DFT results

Calculations on a Ga dopant on a Si site next to a C dopant on an O site in low quartz (SiO2) (defect charge 0, electron spin 1/2, point symmetry ~C1) with DD-PBE0 on HSE06 geometries yield a N↑ − N↓ summed over all C atoms of 0.78 electrons, a N↑ − N↓ summed over all Ga atoms of 0.00 electrons, a N↑ − N↓ summed over all O atoms of 0.18 electrons and a N↑ − N↓ summed over all Si atoms of 0.04 electrons.
With ωB97M-V//ωB97X-D3(BJ), we obtain for the gas-phase dissociation SiH(OEt)2⁺ → SiH(OEt) + OEt⁺ (rearranged) (remark: not checked against measurements) a reaction energy for dissociation at 0 K of 3.34 eV.